Computed values

* triclinic C10H18O4Pb in P-1: r2SCAN+rVV10 calculated minimum direct energy gap 4.75 eV, calculated band gap with SOC 4.34 eV
* monoclinic Mn3Fe3(PO4)4 in P2_1: r2SCAN+U calculated minimum direct energy gap 3.28 eV
* Mg7FeSi4O16 in P-1: HSE06 hybrid DFT calculated minimum direct energy gap 4.07 eV
* tetragonal Cs4Pb3Cl10 in I4/mmm: HSE06 hybrid DFT calculated minimum direct energy gap 2.96 eV, calculated band gap with SOC 1.86 eV, calculated smallest same-k valence-to-conduction gap with SOC 1.86 eV
* rhombohedral Cs3Cr2I9 in R-3c: r2SCAN+U+rVV10 calculated minimum direct energy gap 1.20 eV, calculated band gap with SOC 1.07 eV
* monoclinic Sr2LaPaN4 in P2/m: r2SCAN meta-GGA calculated minimum direct energy gap 1.02 eV, calculated band gap with SOC 0.84 eV
* monoclinic FrBaTaS4 in P2_1/m: HSE06 hybrid DFT calculated minimum direct energy gap 3.65 eV, calculated band gap with SOC 3.56 eV, calculated smallest same-k valence-to-conduction gap with SOC 3.63 eV
* monoclinic Ca4Al2Si2O11 in C2: GW (G₀W₀@r2SCAN) calculated minimum direct energy gap 7.82 eV, quasi-particle pole strength at the valence band top 0.80, QP weight at the CBM 0.86
* triclinic Fr3CuF6 in P-1: HSE06 hybrid DFT calculated minimum direct energy gap 4.13 eV, calculated band gap with SOC 4.00 eV
* cubic EuMnFeCmO6 in F-43m: HSE06 hybrid DFT calculated minimum direct energy gap 0.19 eV
* rhombohedral NaMgHSe in R-3m: HSE06 hybrid DFT calculated minimum direct energy gap 4.23 eV, calculated band gap with SOC 4.00 eV
* quadruple perovskite LaCu3Cr4O12: HSE06 hybrid DFT calculated minimum direct energy gap 1.80 eV